Computed values

At the RPA@r²SCAN level, SiGeS4 (I-4) (1 + 1 superlattice) shows a formation energy from the elements of -0.7 eV per atom.